DFT results

Compound  Symmetry  System  Method  Remark  Result
HfPtSi  Pnma, no. 62  +0.5% (001) biaxial strain  r2SCAN  -  elastic strain energy 0.861 meV per atom; average in-plane stress (tensile positive) 1.756 GPa
NaMgBO$_{3}$  C2/c, no. 15  -0.5% uniaxial deformation along [100]  CHGNet 0.3.0 (machine-learned potential)  -  elastic strain energy 0.092 meV per atom; uniaxial stress σ (positive in tension) -0.675 GPa
rock salt indium mononitride  Fm$\bar{3}$m, no. 225  applied [110]–[001] shear of +0.75%  PET-OMat-S (machine-learned potential)  -  elastic strain energy 0.294 meV per atom; shear stress 0.916 GPa
HfPtS$_{2}$Se$_{2}$  -  nanosheet, biaxial in-plane strain ε = +3.2%  SevenNet-0 (machine-learned potential)  -  elastic strain energy 11.59 meV per atom; average in-plane stress (tensile positive) 1.521 N/m
hexagonal graphite (carbon)  -  +0.5% (0001) biaxial strain  optB88-vdW  -  elastic strain energy 1.609 meV per atom; average in-plane stress (tensile positive) 5.827 GPa
InGaSeTe  P$\bar{3}$m1, no. 164  biaxially strained by +2% in the (0001) plane, cell otherwise fixed  PBE+D3(BJ)  -  elastic strain energy 5.505 meV per atom; average in-plane stress (tensile positive) 1.498 GPa
rutile titanium(IV) oxide  -  -3% (110) biaxial strain  GFN1-xTB (tight binding)  -  elastic strain energy 21.20 meV per atom; average in-plane stress (tensile positive) -13.14 GPa
zinc-blende CdSe  F-43m  +2% biaxial strain in the (001) plane, other dimensions held  MACE-MPA-0 (machine-learned potential)  -  elastic strain energy 6.003 meV per atom; average in-plane stress (tensile positive) 1.535 GPa
Ga2AlP3  I-4m2  +0.75% biaxial strain in the (001) plane  MACE-MPA-0 (machine-learned potential)  -  elastic strain energy 0.851 meV per atom; average in-plane stress (tensile positive) 0.869 GPa
InGa$_{3}$O$_{6}$  Cm, no. 8  +0.5% (001) biaxial strain  PBE  -  elastic strain energy 0.413 meV per atom; average in-plane stress (tensile positive) 1.392 GPa
cubic perovskite silver tantalate  -  -2% (001) biaxial strain  CHGNet 0.3.0 (machine-learned potential)  -  elastic strain energy 14.18 meV per atom; average in-plane stress (tensile positive) -9.710 GPa
SrRuO3  I4/mcm  +1.6% biaxial strain in the (001) plane, other dimensions held  MACE-MPA-0 (machine-learned potential)  -  elastic strain energy 6.547 meV per atom; average in-plane stress (tensile positive) 5.043 GPa
HfZrSe$_{4}$  I$\bar{4}$m2, no. 119  +3% strain along [001], no Poisson relaxation  PBE  -  elastic strain energy 2.021 meV per atom; uniaxial stress σ (positive in tension) 0.797 GPa
α-diiron trioxide  R$\bar{3}$c, no. 167  biaxially strained by +4.5% in the (0001) plane, cell otherwise fixed  rigid-ion Morse (force field)  -  elastic strain energy 59.71 meV per atom; average in-plane stress (tensile positive) 20.40 GPa
PbSnSeTe  P4/mmm, no. 123  +1.5% (001) biaxial strain  MACE-MPA-0 (machine-learned potential)  -  elastic strain energy 4.264 meV per atom; average in-plane stress (tensile positive) 1.379 GPa
VCoSi  F$\bar{4}$3m, no. 216  +2% uniaxial deformation along [001]  PET-OMat-S+D3(BJ) (machine-learned potential)  -  elastic strain energy 3.757 meV per atom; uniaxial stress σ (positive in tension) 4.779 GPa
GeSiO4  C2  -4.5% uniaxial strain along [001]  PBE  -  elastic strain energy 5.894 meV per atom; uniaxial stress σ (positive in tension) -2.595 GPa
YCd$_{4}$PO$_{4}$  P4/mmm, no. 123  +0.8% (001) biaxial strain  rev-vdW-DF2  doubtful: it includes the strain energy of another functional's geometry  elastic strain energy 3.002 meV per atom
luzonite-type In$_{3}$GaAs$_{4}$  P$\bar{4}$3m, no. 215  +3% (001) biaxial strain  PBE  -  elastic strain energy 10.93 meV per atom; average in-plane stress (tensile positive) 2.024 GPa
ZrTi$_{2}$VC$_{4}$  Pmmm, no. 47  biaxially strained by -3.6% in the (001) plane, cell otherwise fixed  GFN1-xTB (tight binding)  -  elastic strain energy 55.99 meV per atom; average in-plane stress (tensile positive) -27.91 GPa
Ge$_{3}$Si$_{3}$N$_{8}$  Pm, no. 6  +1.5% (100) biaxial strain  PBE  -  elastic strain energy 5.983 meV per atom; average in-plane stress (tensile positive) 5.517 GPa
ScGe$_{2}$SbTe$_{5}$  P3m1, no. 156  -1.2% (0001) biaxial strain  LDA  -  elastic strain energy 2.461 meV per atom; average in-plane stress (tensile positive) -1.160 GPa
WMo$_{3}$  Pmma, no. 51  +2.4% uniaxial deformation along [001]  EAM (force field)  -  elastic strain energy 9.299 meV per atom; uniaxial stress σ (positive in tension) 7.922 GPa
Al$_{3}$P$_{2}$As  P3m1, no. 156  -1.2% uniaxial deformation along [0001]  MACE-MPA-0+D3(BJ) (machine-learned potential)  -  elastic strain energy 1.310 meV per atom; uniaxial stress σ (positive in tension) -1.683 GPa
Hf$_{2}$Ti$_{7}$  Amm2, no. 38  +3% strain along [100], no Poisson relaxation  PET-OMat-S (machine-learned potential)  -  elastic strain energy 10.68 meV per atom; uniaxial stress σ (positive in tension) 6.100 GPa
SnSi2Ge3  Imm2  +0.5% uniaxial strain along [001]  optB88-vdW  -  elastic strain energy 0.163 meV per atom; uniaxial stress σ (positive in tension) 0.408 GPa
ZrNbCN  R3m, no. 160  biaxially strained by +2% in the (0001) plane, cell otherwise fixed  PBEsol  doubtful  elastic strain energy 18.14 meV per atom
Hg$_{11}$Ga$_{4}$P$_{4}$Cl$_{16}$  C2/m, no. 12  -2% uniaxial deformation along [001]  PET-OMAD-S (machine-learned potential)  -  elastic strain energy 0.881 meV per atom; uniaxial stress σ (positive in tension) -0.452 GPa
SnSiGe$_{2}$  R3m, no. 160  +1% (0001) biaxial strain  GFN1-xTB (tight binding)  -  elastic strain energy 1.862 meV per atom; average in-plane stress (tensile positive) 1.180 GPa
InAl$_{5}$N$_{6}$  Cm, no. 8  -1% uniaxial deformation along [100]  PBEsol  -  elastic strain energy 1.015 meV per atom; uniaxial stress σ (positive in tension) -2.802 GPa
3C-SiC  F-43m  +3% biaxial strain in the (111) plane  PET-OMAD-S (machine-learned potential)  -  elastic strain energy 30.42 meV per atom; average in-plane stress (tensile positive) 14.84 GPa
Ruddlesden-Popper Sr2ZrO4  I4/mmm  -1.5% biaxial strain in the (001) plane  rigid-ion Morse (force field)  -  elastic strain energy 7.485 meV per atom; average in-plane stress (tensile positive) -5.244 GPa